| Compound | Case | Theory | Remark | Result |
|---|---|---|---|---|
| bare Ru(0001) | reaction [C6H5N]H* + RuCp2 → [C6H5N]Ru(C5H5)* + CpH (RuCp2 = bis(cyclopentadienyl)ruthenium) at a full inhibitor layer of aniline (bound by aniline → C6H6N* + ½ H2; 1.9 per nm²), 1.57 nm² cell, gas at 10 Pa | transition-state theory on rev-vdW-DF2//r²SCAN+rVV10 | not checked against measurements; with estimated vibrations | log10 of the rate constant of the reaction from the adsorbed state in s⁻¹ (250 °C) -9.5 |
| InGaZnO₄ (amorphous) | O atom (bonded to 1 In, 1 Ga and 1 Zn; 2.50 Å from the defect) at an O vacancy holding two H (charge 0; as two H on metals; the missing O was bonded to 2 In, 1 Ga and 1 Zn; nearest metals In at 2.1 Å, Zn at 2.2 Å, Ga at 2.3 Å, In at 2.6 Å and Zn at 3.0 Å) | DFT (r2SCAN) | such values missed their lab check; a learned potential made the glass | quadrupole coupling C_Q of ¹⁷O 3.93 MHz; field-gradient asymmetry η 0.28 |
| tetragonal (P42/nmc) ZrO2 with Y on 6.25% of the cation sites and compensating vacancies on 1.56% of the O sites | clamped to the polar phase's (111) plane at -2% biaxial strain, in its own lowest orientation, one quasi-random Zr30Y2O63 cell | DFT (r2SCAN) | the same calculation in r2SCAN+rVV10 missed its lab check | energy relative to the polar Pca21 film -12.7 meV per formula unit |
| clean Mo(110) | surface Mo atom (bonded to 10 Mo, and to F of the adsorbate; 0.1 Å above the adsorbate-free surface's top heavy atom; one of 5 alike) beside reacted SiF4 (split into F3Si (on Mo) and F (on Mo)), coverage 0.89 per nm² | r²SCAN ΔSCF on r²SCAN+rVV10 geometries | its lab check passed, but had no case like this; other products may be lower | core-level Mo 3d5/2 binding energy (from the Fermi level, calibrated to one measured line) 227.85 eV; core-level Mo 3d5/2 binding-energy shift (relative to the substrate's own line) -0.05 eV; initial-state part of the Mo 3d5/2 shift (relative to the substrate's own line) 0.09 eV; final-state (screening) part of the Mo 3d5/2 shift (relative to the substrate's own line) -0.14 eV |
| amorphous Ga-Zn oxide (Ga:Zn = 5:1) | O atom (bonded to 3 Ga; 3.93 Å from the defect) at an O vacancy (charge 0; the missing O was bonded to 3 Ga; nearest metals Ga at 1.5 Å, Ga at 1.6 Å, Ga at 2.2 Å, Ga at 3.4 Å and Ga at 3.7 Å) | DFT (r2SCAN) | not checked against measurements; a learned potential made the glass; with the core hole its sign may differ | initial-state O 1s binding-energy shift (relative to its element's mean in the defect-free film) 0.24 eV; initial-state O 1s binding-energy shift (relative to the same atom without the defect) 0.03 eV |
| amorphous Al₂O₃ bearing 7.2 fluorine atoms per square nanometer | surface O atom (bonded to O and 3 Al; 3.6 Å below the adsorbate-free surface's top heavy atom) beside reacted XeF2 (split into Xe (with no bond to the surface) and 2 × F (on Al)), coverage 0.90 per nm² | r²SCAN on r²SCAN+rVV10 geometries | one small patch, and a learned potential made the glass; the surface is metastable, as it has a lower form; other products may be lower; less sure, as electrons probably drifted into a level that the hole pulls down | Bader charge of O (with the core hole, counting its charge) -0.58 e |
| BC on Al/Sc-terminated Al₃Sc(111) | - | rev-vdW-DF2 | this method missed its lab check | formation energy (against BH3(g), CH4(g) and H2(g)) 0.75 eV |
| monoclinic (P21/c) HfO2 with In on 6.25% of the cation sites and Ta on 6.25% of the cation sites | stress-free, one quasi-random Hf28In2Ta2O64 cell | r²SCAN+rVV10 | - | mean Bader charge of In 2.04 e; mean Bader charge of Hf 2.72 e; mean Bader charge of Ta 3.04 e; mean Bader charge of O -1.35 e |